Calculated properties

FeMo<sub>2</sub> [P-3m1], P-3m1 order with 42% unlike pairs
functional: PET-OMat-S (machine-learned potential)
energy per atom referenced to the P-3m1-ordered phase with 67% unlike pairs: -28.46 meV atom⁻¹